Au on the Hf site in hafnium zirconium oxide (HfZrO₄) (Pc, no. 7) (polar orthorhombic phase, Hf and Zr in alternate (001) planes, charge 0, spin 1/2, about C1 symmetry, nucleus: Zr with 7 O at 2.02 to 2.26 Å, 2.13 Å from the atom with the most spin) was studied in r2SCAN on HSE06 geometries, where its local spin population from Voronoi analysis equals -0.006 electrons.
Within r2SCAN meta-GGA, a Zn atom (bonded to 4 O; 3.87 Å from the defect) at an O vacancy holding one H (charge -1; as H on metal; the missing O was bonded to 2 In and 2 Zn; nearest metals In at 1.7 Å, In at 2.1 Å, Zn at 2.3 Å, Zn at 2.3 Å and In at 3.2 Å) in amorphous In-Ga-Zn oxide (In:Ga:Zn = 4:2:3) (remark: not checked against measurements; a learned potential made the glass; metals trap two of the electrons, and in HSE06 such forms are almost never as stable as charge +1; without the cell's charged background, about 0.2 eV higher per unit of positive charge; with the core hole its sign may differ) is found to have an initial-state Zn 1s core-level shift (CLS) from the mean Zn binding energy in the defect-free film of -0.34 eV and an initial-state zinc 1s core-electron binding energy minus that of the same atom without the defect of -0.14 eV.
Rh(EtCp)(chd) adsorbed on Rh(111) precovered with 1.3 (EtCp) per nm² (1.57 nm² cell, chd: 1,3-cyclohexadiene) was studied in rev-vdW-DF2, where its nearest surface Rh distance from adsorbate C equals 2.33 Å, its r_max(C–C), adsorbate-internal bonds equals 1.54 Å and its maximum Rh-C bond length within the adsorbate equals 2.40 Å.
Within DD-PBE0 on HSE06 geometries, Al on the Zr site complexed with C on the O site in monoclinic ZrO₂ (P2₁/c, no. 14) (S = 1/2 center of charge 0 and roughly C1 symmetry, on the O site coordinated by 3 Zr at 2.09 Å on average) (remark: this charge is never the stable one) is found to have a total aluminum spin population of 0.01 electrons, a total carbon spin population of 0.72 electrons, a total oxygen spin population of 0.21 electrons and a total zirconium spin population of 0.06 electrons.
single-atom F adsorbate on the mixed Co+Si termination of CoSi₂(110) was studied in RPBE//rev-vdW-DF2 (remark: the same calculation in rev-vdW-DF2 missed its lab check), where its E_ads (negative if bound) equals -4.60 eV and its formation energy w.r.t. HF(g) + H₂(g) equals -0.92 eV.
Within PBEsol on HSE06 geometries, Mo on In's site next to a vacancy of In in bixbyite In2O3 (Ia-3) (charge +1, spin 1/2, on the In site with 6 O at a mean 2.18 Å and the In site with 6 O at a mean 2.19 Å, about C1 symmetry, nucleus: In with 6 O at 2.11 to 2.27 Å, 2.22 Å from the atom with the most spin) (remark: this charge is never the stable one; the sign means little, as η is near 1) is found to have a quadrupolar coupling constant C_Q of ¹¹⁵In of 150 MHz.
An O atom (bonded to 1 In, 2 Ga and 1 Zn; to 1 In, 1 Ga and 1 Zn without the defect; 2.57 Å from the defect) at interstitial H (charge -1; as H on metal; nearest metals Ga at 1.8 Å, In at 1.9 Å, Ga at 2.2 Å, Ga at 3.2 Å and Ga at 3.3 Å) in amorphous In-Ga-Zn oxide (In:Ga:Zn = 1:4:1) was studied in r2SCAN meta-GGA (remark: such values missed their lab check; a learned potential made the glass; usually not the lowest form at this charge; includes a lasting rearrangement of the glass), where its ¹⁷O QCC (C_Q) equals -2.95 MHz and its quadrupolar asymmetry equals 0.30.
Within r2SCAN meta-GGA, H transport along the coincidence interface of Ir(111) with TaN(0001) of WC type, N-terminated (near-coincidence 16:13 cell, rotated through 13.9°, TaN layer under 2.7% and 2.7% in-plane strain) (remark: this method missed its lab check; an idealized interface) is found to have a segregation energy relative to the most stable site in bulk Ir (negative = favourable) of -1.48 eV.
Co interstitial migration in nickel silicide (NiSi₂) (Fm-3m, no. 225) was studied in RPBE on r2SCAN geometries (remark: not checked against measurements), where its activation energy for migration in three dimensions equals 2.57 eV, its solution energy at the highest saddle point, relative to bulk Co equals 2.77 eV, its true interstitial energy above the ground-state configuration on a host lattice site equals 0.46 eV and its activation energy for migration as a true interstitial, with no stop on a host atom's site equals 5.13 eV.
Ir on Ga's site in wurtzite GaN (P63mc) (charge 0, spin 1, about Cs symmetry, nucleus: Ga with 4 N at 1.93 to 1.95 Å, 3.15 Å from the atom with the most spin, mean of 2 alike) was studied in HSE06 hybrid DFT, where its ⁶⁹Ga quadrupole coupling constant equals -5.58 MHz, its η_EFG equals 0.18, its local spin population from Voronoi analysis equals 0.017 electrons, its l = 0 projected spin population in the atom's PAW sphere equals 0.001 electrons and its d-orbital spin population in the atom's PAW sphere equals 0.007 electrons.
A Zn atom (bonded to 4 O; 3.63 Å from the defect) at an O vacancy holding one H (charge +1; as H on metal; the missing O was bonded to 1 Ga and 3 Zn; nearest metals Ga at 1.7 Å, Zn at 2.0 Å, Zn at 2.3 Å, Zn at 2.4 Å and Zn at 3.4 Å) in amorphous gallium-zinc oxide (1:5 Ga:Zn) was studied in r2SCAN meta-GGA (remark: such values missed their lab check; a learned potential made the glass), where its ⁶⁷Zn quadrupolar coupling constant C_Q equals 21.6 MHz and its quadrupolar asymmetry equals 0.28.
Within r2SCAN+rVV10, the ligand transfer O* + SiF4 → O-SiF3* + F*, which hands F to a top Mg atom (originally bonded to 5 O) on bare MgO(100) (1.41 nm² cell) (remark: includes a rearrangement of the surface) is found to have a new F–Mg bond length in the product of 2.02 Å and a new Si–O bond length in the product of 1.58 Å.